r2SCAN+rVV10 predicts that two-layer bismuth has an ideal work of separation of 0.383 J/m², an interlayer sliding stiffness of 39.3 GPa/nm and an interlayer gap d$_{gap}$ (nucleus to nucleus) of 2.66 Å. r2SCAN+rVV10 gives a film of cubic Ta(110) on orthorhombic SrHfO$_{3}$(010), lattice match 3 (remark: this method failed a lab check: work of separation) a work of separation W$_{sep}$ of 1.93 J/m². r2SCAN+rVV10 gives a film of rhombohedral MgB$_{9}$N(10$\bar{1}$1) on tetragonal RbAgO(110) a work of separation W$_{sep}$ of 1.56 J/m², a shortest interatomic distance across the interface of 1.47 Å and an interfacial dipole of 3.97 eV. r2SCAN+rVV10 gives a film of hexagonal LiPd(10$\bar{1}$0) on orthorhombic LaYO$_{3}$(100) (remark: this method failed a lab check: work of separation) a work of separation W$_{sep}$ of 1.49 J/m². r2SCAN+rVV10 gives a film of hexagonal TiSe(10$\bar{1}$0) on monoclinic Ag$_{2}$SiS$_{3}$(001) (remark: this method failed a lab check: work of separation) a work of separation W$_{sep}$ of 0.673 J/m². r2SCAN+rVV10 predicts that a film of GaSe(0001) (P6$_{3}$/mmc) on cubic CdF$_{2}$(111) has a work of separation W$_{sep}$ of 0.478 J/m², a shortest interatomic distance across the interface of 3.08 Å and an interfacial dipole of -0.851 eV. r2SCAN+rVV10 gives a film of orthorhombic MoO$_{3}$(100) on cubic SrF$_{2}$(111) a work of separation W$_{sep}$ of 0.267 J/m², a shortest interatomic distance across the interface of 2.75 Å and an interfacial dipole of -0.0776 eV. r2SCAN+rVV10 predicts that Pm-3m CuAu3(111) on P6222 NbSi2(0001) has a work of separation W$_{sep}$ of 2.78 J/m², a shortest interatomic distance across the interface of 2.37 Å and a ΔΦ (film relative to the substrate) of 1.17 eV. r2SCAN+rVV10 gives Fm-3m SrO(100) on Fm-3m PbS(100) a work of separation W$_{sep}$ of 0.560 J/m², a shortest interatomic distance across the interface of 2.50 Å and an interfacial dipole of -1.41 eV. r2SCAN+rVV10 gives Pnma TlAgTe(100) on R-3 MgPdF6(01-12) a work of separation W$_{sep}$ of 0.650 J/m², a shortest interatomic distance across the interface of 2.44 Å and an interfacial dipole of -3.29 eV. r2SCAN+rVV10 gives a film of cubic KMgF$_{3}$(100) on cubic Ge(110), lattice match 3 a work of separation W$_{sep}$ of 0.252 J/m², a shortest interatomic distance across the interface of 2.96 Å and an interfacial dipole of 0.0541 eV. r2SCAN+rVV10 predicts that a film of tetragonal CrO$_{2}$(110) on monoclinic MoTe$_{2}$(001) has a work of separation W$_{sep}$ of 0.529 J/m², a shortest interatomic distance across the interface of 2.69 Å and a ΔΦ (film relative to the substrate) of 1.49 eV. r2SCAN+rVV10 gives a film of tetragonal BiOBr(001) on tetragonal In$_{2}$S$_{3}$(001) a work of separation W$_{sep}$ of 0.358 J/m², a shortest interatomic distance across the interface of 3.06 Å and an interfacial dipole of -0.521 eV. r2SCAN+rVV10 predicts that a film of hexagonal Mg(0001) on rhombohedral Ni$_{3}$S$_{2}$(10$\bar{1}$1) has a work of separation W$_{sep}$ of 1.55 J/m², a shortest interatomic distance across the interface of 2.43 Å and a ΔΦ (film relative to the substrate) of -0.857 eV. r2SCAN+rVV10 gives a film of tetragonal YVO$_{4}$(110) on rhombohedral Y$_{6}$WO$_{12}$(01$\bar{1}$2) a work of separation W$_{sep}$ of 1.92 J/m², a shortest interatomic distance across the interface of 2.18 Å and an interfacial dipole of 2.61 eV. r2SCAN+rVV10 predicts that a film of tetragonal BaNb$_{4}$O$_{6}$(001) on hexagonal Ru(10$\bar{1}$0) has a work of separation W$_{sep}$ of 2.78 J/m², a shortest interatomic distance across the interface of 2.18 Å and a ΔΦ (film relative to the substrate) of -1.77 eV. r2SCAN+rVV10 gives a film of tetragonal TaO$_{2}$(100) on orthorhombic RuGa$_{2}$(010) (remark: this method failed a lab check: work of separation) a work of separation W$_{sep}$ of 1.45 J/m². r2SCAN+rVV10 gives Im-3m Nb(111) on Fm-3m SrF2(110), fit 4 (remark: this method failed a lab check: work of separation) a work of separation W$_{sep}$ of 0.962 J/m². r2SCAN+rVV10 predicts that a film of cubic Al(100) on tetragonal TlInTe$_{2}$(211), lattice match 4 (remark: this method failed a lab check: work of separation) has a work of separation W$_{sep}$ of 0.628 J/m². r2SCAN+rVV10 predicts that C2/m NbTe2(20-1) on Fm-3m Cu(111) has a work of separation W$_{sep}$ of 1.29 J/m², a shortest interatomic distance across the interface of 2.55 Å and a ΔΦ (film relative to the substrate) of 0.166 eV. r2SCAN+rVV10 predicts that a film of rhombohedral Ba$_{3}$W$_{2}$O$_{9}$(01$\bar{1}$2) on cubic Rb$_{2}$PbCl$_{6}$(110) has a work of separation W$_{sep}$ of 0.193 J/m², a shortest interatomic distance across the interface of 2.86 Å and an interfacial dipole of 0.313 eV. r2SCAN+rVV10 gives a film of hexagonal Tl(10$\bar{1}$0) on hexagonal Mg$_{3}$BN$_{3}$(10$\bar{1}$0) (remark: this method failed a lab check: work of separation) a work of separation W$_{sep}$ of 0.790 J/m². r2SCAN+rVV10 gives P-6m2 MoC(10-10) on C2/m Al2O3(100) (remark: this method failed a lab check: work of separation) a work of separation W$_{sep}$ of 1.12 J/m². r2SCAN+rVV10 predicts that a film of cubic CsHgF$_{3}$(100) on cubic SrTiO$_{3}$(100), lattice match 3 has a work of separation W$_{sep}$ of 1.20 J/m², a shortest interatomic distance across the interface of 1.98 Å and an interfacial dipole of -0.866 eV.